Relaxed structures from a DFT study of the reaction O-H* + O-Sn(tBu)(NMe2)2* → (O)2Sn(tBu)(NMe2)* + HNMe2 (later ligand exchange; following O-H* + Sn(tBu)(NMe2)3 → O-Sn(tBu)(NMe2)2* + HNMe2; the grafted Sn is bonded to one O of the surface) on hydroxylated rutile SnO2(110), with 4.7 terminal OH and 4.7 bridging OH per nm²

They can include metastable forms and reference structures, such as a clean host or a free molecule. Learned potentials proposed many of the starting structures, and made any amorphous part.

A slab (C8H44N2O108Sn49), relaxed in r2SCAN+rVV10 with the first 90 atoms held:
211
Lattice="11.7086 0 0 4.0184 10.9974 0 0 0 32.5" pbc="T T F"
H 0.828 0.143 6.004
H 3.453 1.976 6.006
H 6.062 3.806 6
H 8.692 5.643 6.003
H 11.317 7.475 6.007
H 13.927 9.304 6.001
O 2.922 1.295 6.444
O 5.537 3.125 6.444
O 8.164 4.962 6.444
O 10.786 6.794 6.445
O 13.402 8.622 6.445
O 4.319 10.459 6.444
H 6.565 1.755 6.693
H 9.187 3.588 6.692
H 11.807 5.422 6.694
H 2.718 7.256 6.695
H 5.341 9.089 6.694
H 7.963 10.921 6.693
O 7.095 1.01 7.107
O 9.716 2.843 7.107
O 12.337 4.676 7.109
O 3.249 6.51 7.108
O 5.871 8.343 7.108
O 8.492 10.176 7.108
O 9.669 0.12 8.24
O 12.29 1.953 8.241
O 3.202 3.786 8.242
O 5.824 5.619 8.24
O 8.445 7.452 8.241
O 11.066 9.284 8.242
Sn 2.659 1.777 8.392
Sn 5.279 3.61 8.392
Sn 7.901 5.443 8.391
Sn 10.522 7.275 8.392
Sn 13.143 9.109 8.392
Sn 4.056 10.942 8.392
Sn 8.5 1.793 8.464
Sn 11.122 3.626 8.466
Sn 2.034 5.459 8.466
Sn 4.655 7.292 8.465
Sn 7.277 9.125 8.466
Sn 9.898 10.958 8.466
O 4.719 1.633 8.638
O 7.339 3.466 8.635
O 9.961 5.299 8.638
O 12.582 7.132 8.639
O 3.494 8.965 8.635
O 6.116 10.798 8.637
O 7.262 0.776 9.745
O 9.883 2.609 9.745
O 12.504 4.442 9.746
O 3.417 6.274 9.745
O 6.038 8.107 9.745
O 8.659 9.94 9.746
O 11.658 0.071 10.449
O 2.571 1.904 10.45
O 5.192 3.738 10.449
O 7.813 5.571 10.449
O 10.434 7.403 10.45
O 13.055 9.236 10.45
Sn 1.314 0.911 11.747
O 5.114 1.058 11.712
Sn 3.936 2.744 11.747
O 7.735 2.891 11.712
Sn 6.556 4.577 11.747
O 10.356 4.724 11.713
Sn 9.178 6.41 11.747
O 12.977 6.557 11.713
Sn 11.799 8.243 11.747
O 3.89 8.39 11.713
Sn 14.42 10.076 11.748
O 6.511 10.223 11.714
Sn 7.173 0.905 11.802
Sn 9.794 2.737 11.802
Sn 12.415 4.57 11.802
Sn 3.328 6.403 11.802
Sn 5.949 8.236 11.802
Sn 8.57 10.069 11.803
O 9.226 0.759 11.857
O 11.847 2.592 11.857
O 2.76 4.425 11.858
O 5.381 6.258 11.858
O 8.002 8.091 11.858
O 10.623 9.924 11.857
O 2.657 1.782 13.054
O 5.278 3.615 13.054
O 7.899 5.448 13.054
O 10.52 7.281 13.055
O 13.141 9.114 13.055
O 4.054 10.947 13.054
O 5.899 8.31 13.849
O 7.12 0.975 13.852
O 9.743 2.81 13.851
O 12.365 4.643 13.852
O 3.275 6.476 13.851
O 8.522 10.142 13.853
O 9.641 0.165 15.049
O 3.175 3.833 15.048
O 5.795 5.663 15.046
O 8.418 7.496 15.05
Sn 11.694 0.02 15.099
Sn 2.607 1.854 15.098
O 12.262 1.999 15.051
Sn 5.228 3.685 15.098
Sn 7.848 5.518 15.095
Sn 4.62 7.344 15.15
Sn 10.471 7.352 15.097
Sn 13.093 9.185 15.099
O 11.04 9.33 15.052
Sn 5.844 0.013 15.164
O 4.665 1.699 15.197
Sn 8.464 1.845 15.155
O 7.286 3.531 15.196
Sn 11.086 3.68 15.157
O 9.908 5.365 15.198
Sn 13.708 5.513 15.158
O 12.53 7.199 15.199
O 3.443 9.031 15.198
Sn 7.243 9.18 15.155
O 6.063 10.865 15.198
O 7.212 0.85 16.461
O 9.831 2.682 16.457
O 12.452 4.521 16.461
O 3.365 6.356 16.462
O 5.985 8.179 16.45
O 8.608 10.007 16.464
O 11.598 0.15 17.16
O 2.515 1.992 17.157
O 5.135 3.819 17.158
O 7.757 5.643 17.153
O 10.387 7.478 17.157
O 13.01 9.31 17.162
O 5.057 1.119 18.257
O 7.683 2.954 18.275
O 10.306 4.786 18.271
O 12.932 6.623 18.291
O 3.843 8.461 18.299
O 6.451 10.286 18.253
Sn 1.281 0.966 18.427
Sn 3.903 2.793 18.438
Sn 6.52 4.626 18.431
Sn 9.146 6.455 18.419
Sn 11.767 8.296 18.435
Sn 14.382 10.134 18.442
Sn 7.112 0.979 18.518
Sn 9.743 2.808 18.509
Sn 12.367 4.643 18.516
Sn 3.283 6.476 18.518
Sn 5.901 8.317 18.496
Sn 8.514 10.134 18.526
O 9.191 0.804 18.686
O 11.82 2.637 18.673
O 2.735 4.47 18.682
O 5.362 6.31 18.682
O 7.968 8.117 18.681
O 10.6 9.964 18.678
O 2.694 1.727 19.789
O 5.306 3.584 19.798
O 7.938 5.397 19.787
O 10.548 7.244 19.795
O 13.169 9.08 19.808
O 4.076 10.934 19.801
H 3.217 0.97 20.193
H 5.843 2.831 20.201
H 8.469 4.645 20.193
H 11.081 6.495 20.203
H 13.702 8.336 20.216
H 4.612 10.204 20.221
O 8.235 10.558 20.449
O 6.816 1.477 20.465
O 9.481 3.295 20.465
O 12.086 5.121 20.468
O 3.048 6.967 20.476
O 5.647 8.803 20.475
H 6.228 0.83 20.887
H 8.944 2.617 20.898
H 11.535 4.443 20.887
H 2.534 6.282 20.926
H 5.052 8.143 20.864
H 6.445 6.494 21.45
H 10.655 9.571 21.577
H 9.019 6.662 21.711
Sn 7.668 9.629 22.127
H 1.844 1.874 22.341
C 6.371 6.728 22.51
C 10.698 9.958 22.598
H 11.405 10.8 22.604
H 4.219 10.993 22.552
H 3.539 1.557 22.743
H 5.396 7.177 22.714
C 8.853 6.878 22.765
N 6.304 10.882 22.931
C 2.508 1.31 23.012
C 7.526 7.588 22.999
H 6.401 5.776 23.056
H 9.7 7.457 23.136
H 4.805 9.423 23.117
N 9.39 10.363 23.056
H 11.143 9.174 23.238
C 4.943 10.502 23.22
H 8.843 5.922 23.305
H 2.334 1.678 24.035
H 4.667 10.772 24.251
C 9.403 10.864 24.404
H 5.997 0.778 24.482
C 7.358 7.891 24.488
H 4.373 0.108 24.736
H 6.423 8.411 24.707
H 8.183 8.486 24.882
H 7.347 6.941 25.036
H 9.833 10.139 25.118

A slab (C8H44N2O108Sn49), relaxed in r2SCAN+rVV10 with the first 90 atoms held:
211
Lattice="11.7086 0 0 4.0184 10.9974 0 0 0 32.5" pbc="T T F"
H 0.828 0.143 6.004
H 3.453 1.976 6.006
H 6.062 3.806 6
H 8.692 5.643 6.003
H 11.317 7.475 6.007
H 13.927 9.304 6.001
O 2.922 1.295 6.444
O 5.537 3.125 6.444
O 8.164 4.962 6.444
O 10.786 6.794 6.445
O 13.402 8.622 6.445
O 4.319 10.459 6.444
H 6.565 1.755 6.693
H 9.187 3.588 6.692
H 11.807 5.422 6.694
H 2.718 7.256 6.695
H 5.341 9.089 6.694
H 7.963 10.921 6.693
O 7.095 1.01 7.107
O 9.716 2.843 7.107
O 12.337 4.676 7.109
O 3.249 6.51 7.108
O 5.871 8.343 7.108
O 8.492 10.176 7.108
O 9.669 0.12 8.24
O 12.29 1.953 8.241
O 3.202 3.786 8.242
O 5.824 5.619 8.24
O 8.445 7.452 8.241
O 11.066 9.284 8.242
Sn 2.659 1.777 8.392
Sn 5.279 3.61 8.392
Sn 7.901 5.443 8.391
Sn 10.522 7.275 8.392
Sn 13.143 9.109 8.392
Sn 4.056 10.942 8.392
Sn 8.5 1.793 8.464
Sn 11.122 3.626 8.466
Sn 2.034 5.459 8.466
Sn 4.655 7.292 8.465
Sn 7.277 9.125 8.466
Sn 9.898 10.958 8.466
O 4.719 1.633 8.638
O 7.339 3.466 8.635
O 9.961 5.299 8.638
O 12.582 7.132 8.639
O 3.494 8.965 8.635
O 6.116 10.798 8.637
O 7.262 0.776 9.745
O 9.883 2.609 9.745
O 12.504 4.442 9.746
O 3.417 6.274 9.745
O 6.038 8.107 9.745
O 8.659 9.94 9.746
O 11.658 0.071 10.449
O 2.571 1.904 10.45
O 5.192 3.738 10.449
O 7.813 5.571 10.449
O 10.434 7.403 10.45
O 13.055 9.236 10.45
Sn 1.314 0.911 11.747
O 5.114 1.058 11.712
Sn 3.936 2.744 11.747
O 7.735 2.891 11.712
Sn 6.556 4.577 11.747
O 10.356 4.724 11.713
Sn 9.178 6.41 11.747
O 12.977 6.557 11.713
Sn 11.799 8.243 11.747
O 3.89 8.39 11.713
Sn 14.42 10.076 11.748
O 6.511 10.223 11.714
Sn 7.173 0.905 11.802
Sn 9.794 2.737 11.802
Sn 12.415 4.57 11.802
Sn 3.328 6.403 11.802
Sn 5.949 8.236 11.802
Sn 8.57 10.069 11.803
O 9.226 0.759 11.857
O 11.847 2.592 11.857
O 2.76 4.425 11.858
O 5.381 6.258 11.858
O 8.002 8.091 11.858
O 10.623 9.924 11.857
O 2.657 1.782 13.054
O 5.278 3.615 13.054
O 7.899 5.448 13.054
O 10.52 7.281 13.055
O 13.141 9.114 13.055
O 4.054 10.947 13.054
O 7.118 0.975 13.849
O 9.74 2.812 13.846
O 12.363 4.646 13.846
O 3.28 6.478 13.849
O 5.9 8.309 13.854
O 8.518 10.139 13.853
O 9.642 0.166 15.039
O 12.26 1.999 15.036
O 3.174 3.832 15.041
O 5.797 5.665 15.043
O 8.416 7.495 15.046
O 11.039 9.33 15.045
Sn 11.695 0.02 15.099
Sn 2.605 1.854 15.098
Sn 5.227 3.687 15.098
Sn 11.085 3.678 15.148
Sn 7.848 5.519 15.098
Sn 10.469 7.353 15.096
Sn 13.092 9.186 15.098
Sn 5.84 0.012 15.163
O 4.664 1.7 15.191
Sn 8.464 1.845 15.151
O 7.287 3.533 15.194
O 9.907 5.365 15.195
Sn 13.71 5.515 15.152
O 12.529 7.199 15.191
Sn 4.624 7.348 15.162
O 3.442 9.031 15.193
Sn 7.241 9.178 15.169
O 6.063 10.864 15.193
O 12.451 4.513 16.444
O 7.217 0.848 16.451
O 9.831 2.684 16.451
O 3.367 6.348 16.454
O 5.988 8.178 16.47
O 8.612 10.005 16.465
O 11.603 0.153 17.154
O 2.506 1.989 17.151
O 5.138 3.824 17.152
O 7.756 5.652 17.159
O 10.376 7.483 17.152
O 13.003 9.32 17.153
O 5.062 1.128 18.215
O 12.916 6.619 18.24
O 7.685 2.96 18.27
O 10.306 4.787 18.274
O 3.833 8.451 18.26
O 6.469 10.291 18.252
Sn 1.283 0.96 18.437
Sn 3.899 2.794 18.423
Sn 6.517 4.629 18.435
Sn 9.145 6.463 18.424
Sn 11.765 8.298 18.424
Sn 14.385 10.129 18.435
Sn 7.115 0.98 18.504
Sn 9.744 2.808 18.507
Sn 12.368 4.641 18.493
Sn 3.272 6.483 18.511
Sn 5.892 8.313 18.54
Sn 8.514 10.154 18.536
O 9.192 0.805 18.675
O 11.82 2.637 18.672
O 2.732 4.47 18.652
O 5.349 6.3 18.687
O 7.976 8.136 18.708
O 10.595 9.964 18.664
O 2.694 1.747 19.786
O 5.309 3.567 19.786
O 7.937 5.409 19.797
O 10.563 7.231 19.784
O 13.168 9.071 19.793
O 4.082 10.901 19.782
H 3.253 1.003 20.192
H 5.845 2.81 20.184
H 8.47 4.654 20.195
H 11.098 6.481 20.184
H 13.692 8.31 20.194
H 4.626 10.122 20.162
O 5.533 8.83 20.428
O 6.804 1.442 20.452
O 9.481 3.289 20.463
O 12.126 5.133 20.452
O 2.896 6.894 20.462
O 8.338 10.773 20.455
H 6.151 0.804 20.791
H 13.958 6.236 20.768
H 8.947 2.607 20.895
H 11.609 4.449 20.9
H 8.021 10.139 21.162
H 8.246 7.548 21.274
H 4.861 5.667 21.47
H 0.776 1.072 21.935
H 9.594 8.491 21.902
H 6.535 5.595 22.036
C 8.621 8.059 22.162
H 14.537 10.732 22.314
C 5.491 5.597 22.356
Sn 5.69 8.622 22.39
H 2.351 0.53 22.523
N 7.696 9.111 22.573
C 1.292 0.593 22.778
H 5.288 4.629 22.834
H 3.054 6.803 22.931
H 8.795 7.308 22.948
N 4.762 10.28 23.085
C 15.025 10.326 23.214
C 5.192 6.715 23.346
H 14.613 9.332 23.396
H 1.195 1.26 23.647
H 9.104 10.252 23.632
C 3.731 6.679 23.777
C 8.151 9.737 23.808
H 14.738 10.966 24.059
H 3.525 5.701 24.23
H 7.429 10.472 24.163
H 7.16 6.627 24.299
H 3.506 7.44 24.528
C 6.102 6.625 24.569
H 8.318 9.007 24.613
H 5.9 5.682 25.093
H 5.926 7.439 25.278

A slab (C8H44N2O108Sn49), relaxed in r2SCAN+rVV10 with the first 90 atoms held:
211
Lattice="11.7086 0 0 4.0184 10.9974 0 0 0 32.5" pbc="T T F"
H 0.828 0.143 6.004
H 3.453 1.976 6.006
H 6.062 3.806 6
H 8.692 5.643 6.003
H 11.317 7.475 6.007
H 13.927 9.304 6.001
O 2.922 1.295 6.444
O 5.537 3.125 6.444
O 8.164 4.962 6.444
O 10.786 6.794 6.445
O 13.402 8.622 6.445
O 4.319 10.459 6.444
H 6.565 1.755 6.693
H 9.187 3.588 6.692
H 11.807 5.422 6.694
H 2.718 7.256 6.695
H 5.341 9.089 6.694
H 7.963 10.921 6.693
O 7.095 1.01 7.107
O 9.716 2.843 7.107
O 12.337 4.676 7.109
O 3.249 6.51 7.108
O 5.871 8.343 7.108
O 8.492 10.176 7.108
O 9.669 0.12 8.24
O 12.29 1.953 8.241
O 3.202 3.786 8.242
O 5.824 5.619 8.24
O 8.445 7.452 8.241
O 11.066 9.284 8.242
Sn 2.659 1.777 8.392
Sn 5.279 3.61 8.392
Sn 7.901 5.443 8.391
Sn 10.522 7.275 8.392
Sn 13.143 9.109 8.392
Sn 4.056 10.942 8.392
Sn 8.5 1.793 8.464
Sn 11.122 3.626 8.466
Sn 2.034 5.459 8.466
Sn 4.655 7.292 8.465
Sn 7.277 9.125 8.466
Sn 9.898 10.958 8.466
O 4.719 1.633 8.638
O 7.339 3.466 8.635
O 9.961 5.299 8.638
O 12.582 7.132 8.639
O 3.494 8.965 8.635
O 6.116 10.798 8.637
O 7.262 0.776 9.745
O 9.883 2.609 9.745
O 12.504 4.442 9.746
O 3.417 6.274 9.745
O 6.038 8.107 9.745
O 8.659 9.94 9.746
O 11.658 0.071 10.449
O 2.571 1.904 10.45
O 5.192 3.738 10.449
O 7.813 5.571 10.449
O 10.434 7.403 10.45
O 13.055 9.236 10.45
Sn 1.314 0.911 11.747
O 5.114 1.058 11.712
Sn 3.936 2.744 11.747
O 7.735 2.891 11.712
Sn 6.556 4.577 11.747
O 10.356 4.724 11.713
Sn 9.178 6.41 11.747
O 12.977 6.557 11.713
Sn 11.799 8.243 11.747
O 3.89 8.39 11.713
Sn 14.42 10.076 11.748
O 6.511 10.223 11.714
Sn 7.173 0.905 11.802
Sn 9.794 2.737 11.802
Sn 12.415 4.57 11.802
Sn 3.328 6.403 11.802
Sn 5.949 8.236 11.802
Sn 8.57 10.069 11.803
O 9.226 0.759 11.857
O 11.847 2.592 11.857
O 2.76 4.425 11.858
O 5.381 6.258 11.858
O 8.002 8.091 11.858
O 10.623 9.924 11.857
O 2.657 1.782 13.054
O 5.278 3.615 13.054
O 7.899 5.448 13.054
O 10.52 7.281 13.055
O 13.141 9.114 13.055
O 4.054 10.947 13.054
O 7.118 0.975 13.847
O 9.74 2.811 13.846
O 12.363 4.645 13.846
O 3.28 6.478 13.85
O 5.898 8.309 13.854
O 8.516 10.138 13.852
O 9.642 0.166 15.039
O 12.26 1.998 15.037
O 3.173 3.832 15.043
O 5.797 5.665 15.044
O 8.415 7.494 15.044
O 11.038 9.33 15.045
Sn 11.694 0.02 15.1
Sn 8.464 1.845 15.149
Sn 2.604 1.853 15.098
Sn 5.227 3.687 15.099
Sn 11.085 3.678 15.149
Sn 7.847 5.519 15.1
Sn 10.467 7.353 15.097
Sn 13.091 9.185 15.096
Sn 5.839 0.012 15.161
O 4.663 1.7 15.189
O 7.287 3.532 15.194
O 9.906 5.364 15.195
Sn 13.709 5.515 15.153
O 12.527 7.198 15.191
Sn 4.624 7.348 15.166
O 3.442 9.031 15.194
Sn 7.238 9.176 15.168
O 6.062 10.864 15.195
O 7.218 0.848 16.447
O 12.452 4.51 16.444
O 9.831 2.683 16.45
O 3.365 6.35 16.456
O 5.988 8.179 16.476
O 8.609 10.002 16.461
O 13.007 9.315 17.149
O 11.602 0.151 17.155
O 2.504 1.986 17.152
O 5.135 3.828 17.152
O 7.753 5.654 17.161
O 10.369 7.484 17.151
O 5.062 1.132 18.199
O 12.912 6.616 18.231
O 7.684 2.961 18.269
O 10.302 4.786 18.269
O 3.838 8.453 18.271
O 6.465 10.286 18.264
Sn 1.281 0.958 18.437
Sn 3.898 2.793 18.424
Sn 6.515 4.631 18.437
Sn 9.142 6.464 18.43
Sn 11.764 8.295 18.42
Sn 14.382 10.127 18.434
Sn 7.114 0.982 18.5
Sn 9.742 2.809 18.506
Sn 12.365 4.64 18.494
Sn 3.267 6.483 18.513
Sn 8.519 10.154 18.525
Sn 5.893 8.312 18.553
O 10.599 9.965 18.647
O 9.191 0.804 18.673
O 11.818 2.634 18.672
O 2.729 4.468 18.654
O 5.346 6.303 18.687
O 7.974 8.137 18.722
O 2.691 1.739 19.79
O 5.305 3.563 19.784
O 7.934 5.412 19.799
O 10.563 7.232 19.781
O 13.166 9.067 19.787
O 4.084 10.895 19.786
H 3.251 0.996 20.194
H 5.843 2.806 20.183
H 8.465 4.658 20.2
H 11.097 6.482 20.183
H 13.69 8.299 20.187
H 4.622 10.11 20.159
O 6.795 1.437 20.448
O 8.364 10.768 20.435
O 9.48 3.289 20.463
O 12.111 5.128 20.451
O 2.883 6.916 20.453
O 5.52 8.818 20.459
H 6.13 0.801 20.77
H 13.98 6.247 20.8
H 8.948 2.608 20.898
H 11.587 4.444 20.892
H 8.136 10.081 21.139
H 4.927 5.891 21.293
H 8.474 7.301 21.664
H 6.356 5.036 21.912
H 9.811 8.396 22.02
H 14.639 9.739 21.952
H 0.613 0.631 22.061
C 5.441 5.577 22.199
C 8.848 8.027 22.389
Sn 5.904 8.617 22.382
N 7.911 9.138 22.531
H 4.787 4.862 22.719
N 5.723 6.714 23.046
C 14.824 9.516 23.004
C 0.731 0.411 23.122
H 14.642 8.45 23.163
H 9.025 7.505 23.34
H 9.333 10.46 23.327
H 1.714 0.762 23.442
C 4.518 9.934 23.439
C 8.345 10.054 23.577
H 14.085 10.076 23.591
H 11.693 1.009 23.662
H 7.657 10.896 23.664
H 7.407 5.814 23.988
C 6.478 6.357 24.227
H 8.429 9.57 24.562
H 6.753 7.242 24.808
H 5.882 5.707 24.884
C 4.705 9.665 24.931
H 4.537 8.613 25.177
H 5.701 9.948 25.282
H 3.977 10.257 25.499

A slab (C8H44N2O108Sn49), relaxed in r2SCAN+rVV10 with the first 90 atoms held:
211
Lattice="11.7086 0 0 4.0184 10.9974 0 0 0 32.5" pbc="T T F"
H 0.828 0.143 6.003
H 3.453 1.976 6.006
H 6.062 3.806 6
H 8.692 5.643 6.003
H 11.317 7.475 6.007
H 13.927 9.304 6.001
O 2.922 1.295 6.444
O 5.537 3.125 6.444
O 8.164 4.962 6.444
O 10.786 6.794 6.445
O 13.402 8.622 6.445
O 4.319 10.459 6.444
H 6.565 1.755 6.693
H 9.187 3.588 6.692
H 11.807 5.422 6.694
H 2.718 7.256 6.695
H 5.341 9.089 6.694
H 7.963 10.921 6.693
O 7.095 1.01 7.107
O 9.716 2.843 7.107
O 12.337 4.676 7.109
O 3.249 6.51 7.108
O 5.871 8.343 7.108
O 8.492 10.176 7.108
O 9.669 0.12 8.24
O 12.29 1.953 8.241
O 3.202 3.786 8.242
O 5.824 5.618 8.24
O 8.445 7.452 8.241
O 11.066 9.284 8.242
Sn 2.659 1.777 8.392
Sn 5.279 3.61 8.392
Sn 7.901 5.443 8.391
Sn 10.522 7.275 8.392
Sn 13.143 9.109 8.392
Sn 4.056 10.942 8.392
Sn 8.5 1.793 8.464
Sn 11.122 3.626 8.466
Sn 2.034 5.459 8.466
Sn 4.655 7.292 8.465
Sn 7.277 9.125 8.466
Sn 9.898 10.958 8.466
O 4.719 1.633 8.638
O 7.339 3.466 8.635
O 9.961 5.299 8.638
O 12.582 7.132 8.638
O 3.494 8.965 8.635
O 6.116 10.798 8.637
O 7.262 0.776 9.745
O 9.883 2.609 9.745
O 12.504 4.442 9.746
O 3.417 6.274 9.746
O 6.038 8.107 9.745
O 8.659 9.94 9.746
O 11.658 0.071 10.449
O 5.192 3.738 10.449
O 7.813 5.57 10.449
O 2.571 1.904 10.45
O 10.434 7.403 10.45
O 13.056 9.236 10.45
Sn 1.314 0.911 11.747
O 5.114 1.058 11.712
Sn 3.936 2.744 11.747
O 7.735 2.891 11.712
Sn 6.556 4.577 11.747
O 10.356 4.724 11.713
Sn 9.178 6.41 11.747
O 12.977 6.557 11.713
Sn 11.799 8.243 11.747
O 3.89 8.39 11.713
Sn 14.42 10.076 11.748
O 6.511 10.223 11.714
Sn 7.173 0.904 11.802
Sn 9.794 2.737 11.802
Sn 12.415 4.57 11.802
Sn 3.328 6.403 11.802
Sn 5.949 8.236 11.802
Sn 8.57 10.069 11.802
O 9.226 0.759 11.857
O 11.847 2.592 11.857
O 2.76 4.425 11.858
O 5.381 6.258 11.858
O 8.002 8.091 11.858
O 10.623 9.924 11.857
O 2.657 1.782 13.054
O 5.278 3.615 13.054
O 7.899 5.448 13.054
O 10.52 7.28 13.054
O 13.141 9.114 13.054
O 4.054 10.947 13.054
O 7.118 0.975 13.849
O 9.74 2.811 13.846
O 12.364 4.646 13.846
O 3.28 6.478 13.849
O 5.901 8.309 13.854
O 8.518 10.139 13.852
O 9.642 0.166 15.039
O 12.261 1.999 15.036
O 3.175 3.832 15.041
O 5.797 5.665 15.043
O 8.417 7.495 15.045
O 11.039 9.33 15.044
Sn 11.695 0.02 15.099
Sn 2.605 1.854 15.098
Sn 5.228 3.687 15.098
Sn 11.086 3.678 15.148
Sn 7.848 5.519 15.098
Sn 10.469 7.353 15.096
Sn 13.092 9.186 15.097
Sn 5.84 0.011 15.163
O 4.665 1.7 15.19
Sn 8.464 1.845 15.151
O 7.287 3.532 15.193
O 9.907 5.365 15.195
Sn 13.71 5.515 15.151
O 12.529 7.199 15.191
Sn 4.624 7.348 15.162
O 3.442 9.031 15.192
Sn 7.241 9.178 15.169
O 6.063 10.864 15.193
O 12.451 4.513 16.444
O 7.218 0.848 16.451
O 9.831 2.684 16.451
O 3.367 6.348 16.453
O 5.989 8.178 16.47
O 8.612 10.005 16.465
O 11.603 0.153 17.153
O 2.506 1.988 17.15
O 5.138 3.823 17.151
O 7.756 5.651 17.159
O 10.376 7.483 17.151
O 13.004 9.319 17.153
O 5.062 1.128 18.215
O 12.917 6.619 18.239
O 7.686 2.96 18.27
O 10.306 4.787 18.274
O 3.833 8.451 18.26
O 6.469 10.291 18.252
Sn 1.283 0.96 18.437
Sn 3.9 2.794 18.423
Sn 6.518 4.629 18.434
Sn 9.145 6.463 18.424
Sn 11.766 8.297 18.424
Sn 14.385 10.129 18.435
Sn 7.115 0.98 18.504
Sn 9.744 2.808 18.507
Sn 12.369 4.64 18.493
Sn 3.273 6.483 18.51
Sn 5.892 8.313 18.54
Sn 8.514 10.153 18.536
O 9.192 0.804 18.676
O 11.82 2.637 18.673
O 2.733 4.47 18.652
O 5.349 6.3 18.687
O 7.977 8.136 18.708
O 10.595 9.964 18.664
O 2.694 1.747 19.785
O 5.31 3.567 19.786
O 7.937 5.408 19.797
O 10.563 7.23 19.783
O 13.169 9.071 19.792
O 4.082 10.901 19.781
H 3.253 1.002 20.191
H 5.846 2.809 20.184
H 8.47 4.654 20.194
H 11.098 6.481 20.183
H 13.692 8.31 20.193
H 4.626 10.121 20.162
O 5.532 8.83 20.428
O 6.804 1.442 20.452
O 9.48 3.289 20.463
O 12.127 5.134 20.452
O 2.896 6.893 20.462
O 8.339 10.771 20.455
H 6.153 0.804 20.792
H 13.958 6.235 20.768
H 8.947 2.607 20.895
H 11.612 4.449 20.901
H 8.022 10.135 21.161
H 8.247 7.539 21.279
H 4.867 5.664 21.468
H 0.777 1.068 21.932
H 9.595 8.485 21.903
H 6.54 5.591 22.039
C 8.622 8.054 22.164
H 14.541 10.729 22.322
C 5.494 5.594 22.356
Sn 5.691 8.62 22.39
H 2.356 0.524 22.509
N 7.697 9.108 22.572
C 1.299 0.59 22.773
H 5.289 4.626 22.833
H 3.056 6.799 22.926
H 8.795 7.306 22.954
N 4.768 10.28 23.087
C 15.032 10.328 23.222
C 5.192 6.712 23.345
H 14.619 9.338 23.414
H 1.211 1.26 23.64
H 9.106 10.251 23.627
C 3.73 6.674 23.773
C 8.152 9.738 23.804
H 14.75 10.977 24.064
H 3.523 5.696 24.226
H 7.43 10.475 24.156
H 7.158 6.624 24.303
H 3.503 7.435 24.523
C 6.1 6.622 24.571
H 8.318 9.01 24.612
H 5.896 5.679 25.095
H 5.922 7.436 25.278
